F<sub>i</sub> in alpha-quartz SiO<sub>2</sub> (charge 0, spin 1/2, about C1 symmetry, nucleus: Si with 4 O at 1.60 to 1.68 Å, 1.68 Å from the atom with the most spin) was studied in DD-PBE0 on HSE06 geometries (remark: the isotropic part lacks core polarization), where its isotropic ²⁹Si hyperfine coupling a equals 33.2 MHz and its axial ²⁹Si hyperfine coupling b (A∥ = a + 2b) equals -0.52 MHz.
N<sub>i</sub> in beta-Si<sub>3</sub>N<sub>4</sub> (charge -2, spin 1/2, about C1 symmetry, nucleus: Si with 5 N at 1.76 to 1.86 Å, 1.76 Å from the atom with the most spin) was studied in PBEsol on HSE06 geometries (remark: this charge is never the stable one; the isotropic part lacks core polarization), where its isotropic ²⁹Si hyperfine coupling a equals 21.0 MHz and its axial ²⁹Si hyperfine coupling b (A∥ = a + 2b) equals -0.64 MHz.
The F<sub>i</sub>-F<sub>i</sub> associate in 4H-SiC (4H polytype, charge -1, spin 1/2, about Cs symmetry, nucleus: Si with 4 C at 1.85 to 1.89 Å, 4.41 Å from the atom with the most spin) was studied in HSE06 (remark: this charge is never the stable one; the isotropic part lacks core polarization), where its isotropic ²⁹Si hyperfine coupling a equals -7.93 MHz and its axial ²⁹Si hyperfine coupling b (A∥ = a + 2b) equals -1.13 MHz.
Within r2SCAN on HSE06 geometries, Al<sub>i</sub> in diamond cubic Si [Fd-3m, No. 227] (charge +2, spin 1/2, about Td symmetry, nucleus: Si with 4 Si at 2.35 to 2.36 Å, 4.85 Å from the atom with the most spin, mean of 4 alike) (remark: the isotropic part lacks core polarization) is found to have an isotropic ²⁹Si hyperfine coupling a of -59.8 MHz and an axial ²⁹Si hyperfine coupling b (A∥ = a + 2b) of -6.21 MHz.
Within DD-PBE0 on HSE06 geometries, the V<sub>Si</sub>-V<sub>Ge</sub> associate in zincblende SiGe (an ordered alloy, charge -1, spin 1/2, about C1 symmetry, nucleus: Si with 3 Ge at 2.40 to 2.51 Å, 5.75 Å from the atom with the most spin) (remark: the ground state is unsure; sensitive to the k-mesh; rough, as it's sensitive to the k-mesh; the isotropic part lacks core polarization) is found to have an isotropic ²⁹Si hyperfine coupling a of 32.3 MHz and an axial ²⁹Si hyperfine coupling b (A∥ = a + 2b) of 2.81 MHz.